Computed values

Task: estimate the r²SCAN+D3(BJ) result for LiKSO4 (space group I-4).
Answer: lowest optical phonon at the zone centre (negative if imaginary) -37.43 cm⁻¹, mean electronic relative permittivity 2.054, long-wavelength refractive index (mean over directions) 1.433 and birefringence (extraordinary less ordinary index) -0.005
Experiment gives LiKSO4 (II, P63) a size of the birefringence of 0.0006 (at 546.1 nm). Experiment gives LiKSO4 (hexagonal 6, P63) a refractive index of 1.474 (at 546 nm, in the basal plane).

Q: What does r²SCAN+D3(BJ) give for Y3H3I2ClBr3 (space group Cm)?
A: The lowest optical phonon at the zone centre (negative if imaginary) is 84.84 cm⁻¹.

Task: estimate the DFT-r2SCAN result for CaCsSbBr6 (space group P312).
Answer: lowest optical phonon at the zone centre (negative if imaginary) 21.52 cm⁻¹, mean electronic relative permittivity 3.059, long-wavelength refractive index (mean over directions) 1.749 and birefringence (extraordinary less ordinary index) -0.137

Q: What does r²SCAN+rVV10 give for GeNb3C3Sn (space group Pmm2)?
A: The lowest optical phonon at the zone centre (negative if imaginary) is 39.12 cm⁻¹.

Q: What does GFN1-xTB (tight binding) give for ordered Sn0.125Ge0.25Si0.625 (space group Pmm2) ((100) plane strained biaxially by -3.6%)?
A: The lowest optical phonon at the zone centre (negative if imaginary) is 39.39 cm⁻¹.

Task: estimate the DFT-PBEsol result for Ga2PtRhTi2 (space group P-6m2) ((0001) plane strained biaxially by +1.6%).
Answer: lowest optical phonon at the zone centre (negative if imaginary) 49.91 cm⁻¹

Task: estimate the rev-vdW-DF2 result for cadmium chloride (space group P-3m1).
Answer: lowest optical phonon at the zone centre (negative if imaginary) 128.5 cm⁻¹, mean lattice thermal conductivity at 300 K 2.132 W/(m K), lattice thermal conductivity across the c axis at 300 K 2.837 W/(m K) and mean lattice thermal conductivity at 300 K with a single isotope of each element 2.145 W/(m K)

Task: estimate the DFT-r2SCAN result for In3Cu2Sc (space group P6/mmm).
Answer: lowest optical phonon at the zone centre (negative if imaginary) -58.78 cm⁻¹

Task: estimate the DFT-HSE06 result for RhTa5 (space group P4/mmm) ((001) plane strained biaxially by +1%).
Answer: lowest optical phonon at the zone centre (negative if imaginary) 71.27 cm⁻¹

Task: estimate the MACE-MPA-0 (machine-learned potential) result for HfCu2Sr2Se5 (space group C2/m).
Answer: lowest optical phonon at the zone centre (negative if imaginary) 38.22 cm⁻¹

Q: What does DFT-r2SCAN give for ordered TiPdGe0.5Si0.5 (space group R3m)?
A: The lowest optical phonon at the zone centre (negative if imaginary) is 65.44 cm⁻¹.

Task: estimate the DFT-r2SCAN result for NiCu3Mo2 (space group P-6m2) (in the Mo2Ru3Ni lattice).
Answer: lowest optical phonon at the zone centre (negative if imaginary) 57.04 cm⁻¹

Q: What does DFT-r2SCAN give for ceria (CeO2) (space group Fm-3m) (+2% biaxial strain in the (001) plane)?
A: The lowest optical phonon at the zone centre (negative if imaginary) is 246.0 cm⁻¹, the mean lattice thermal conductivity at 300 K is 9.503 W/(m K), the lattice thermal conductivity across the c axis at 300 K is 9.336 W/(m K), the lattice thermal conductivity along the c axis at 300 K is 9.838 W/(m K) and the mean lattice thermal conductivity at 300 K with a single isotope of each element is 9.512 W/(m K).
Experiment gives unstrained CeO2 (Fm-3m) a thermal conductivity of 11.5 W/(m K) (ceramic, 310.9 K, bulk density 6.20 g/cm3) and a thermal conductivity of 12 W/(m K) (ceramic, 300 K).

Q: What does DFT-HSE06 give for indium(III) sulfide (space group R-3c) ((10-10) plane strained biaxially by -0.5%)?
A: The lowest optical phonon at the zone centre (negative if imaginary) is 64.46 cm⁻¹.

Task: estimate the DFT-r2SCAN result for InZn3AgS5 (space group P1) (at 3 GPa).
Answer: lowest optical phonon at the zone centre (negative if imaginary) 41.87 cm⁻¹, mean electronic relative permittivity 5.801 and long-wavelength refractive index (mean over directions) 2.409
Measurements on InZn3AgS5 (phase not stated) at ambient pressure find a refractive index of 2.4 (at 639 nm, in the basal plane, 298 K).

Task: estimate the PET-OMAD-S+D3(BJ) (machine-learned potential) result for ZnYSbS (space group R-3m).
Answer: lowest optical phonon at the zone centre (negative if imaginary) 26.46 cm⁻¹